crystal; case; functional; remark; average bond length of OH bonded to 3 cations on the surface with the higher vacuum level [angstrom]; ⟨q_Bader⟩ for OH coordinated by 3 cations on the higher-E_vac surface [e]
substrate-free Hf0.5Zr0.5O2 film 8 cation layers thick, cut parallel to the (101) plane of the non-polar Pbcn crystal; Miller indices referred to a 4.9 × 5.7 × 5.2 Å cell, alternating Hf and Zr planes, 2 H2O adsorbed per 41 Å² cell on each surface; r2SCAN+rVV10; "not checked against measurements; it may have no barrier to the lower form; sensitive to the arrangement of H; only metastable"; 2.30; -0.69